When MnCu5Al6 (Immm) is calculated with r2SCAN meta-GGA, the average net Bader charge per Mn atom is -1.30 e, the average net Bader charge per Cu atom is -1.40 e and the average net Bader charge per Al atom is 1.38 e.

When Hf3Zr3CoGa2 (P-62m) is calculated with r2SCAN meta-GGA, the magnetic moment is 0.11 μB per atom.

We ran r2SCAN+rVV10 on monoclinic NaBa2AlP3 (No. 12) and found that its minimum P–P interatomic distance is 2.24 Å, its nearest-neighbour bond length d(Al–P) is 2.36 Å, its nearest-neighbour bond length d(Na–P) is 2.86 Å and its nearest-neighbour bond length d(Ba–P) is 3.16 Å.

We ran r2SCAN meta-GGA on hexagonal HfZrTi (No. 194) and found that its ratio of absorption cross-section to particle volume for a small sphere suspended in water at wavelengths of 400 to 700 nm is 12 μm²/μm³ and its ratio of absorption cross-section to particle volume for a small sphere suspended in water at wavelengths of 700 to 1350 nm is 4.3 μm²/μm³.

When hexagonal LaNiIn (No. 189) is calculated with r2SCAN meta-GGA, the In quadrupolar coupling constant C_Q (absolute value) is 33.6 MHz and the frequency of the uppermost In NQR line is 5.59 MHz.

We ran r2SCAN+rVV10 on C8H5F2N3S (P21/c) and found that its sulfur electric field gradient (V_zz) is 16.4 ×10²¹ V/m², its S-site field-gradient asymmetry parameter is 0.87, its S quadrupolar coupling constant C_Q (absolute value) is 27.6 MHz and its frequency of the uppermost S NQR line is 15.4 MHz.

When trigonal YSc2N3 (No. 164) is calculated with r2SCAN meta-GGA, the yttrium electric field gradient (V_zz) is -3.21 ×10²¹ V/m², the Y-site field-gradient asymmetry parameter is 0.00, the scandium electric field gradient (V_zz) is 0.48 ×10²¹ V/m², the Sc-site field-gradient asymmetry parameter is 0.00, the Sc quadrupolar coupling constant C_Q (absolute value) is 2.57 MHz and the frequency of the uppermost Sc NQR line is 0.551 MHz.

When hexagonal Sc3Ni2IrSn3 (No. 189) is calculated with r2SCAN meta-GGA, the L* (CIELAB colour) is 78, the CIELAB a* (+ red, − green) is -5, the CIELAB b* is 8 and the chroma in the CIE L*a*b* colour space is 10.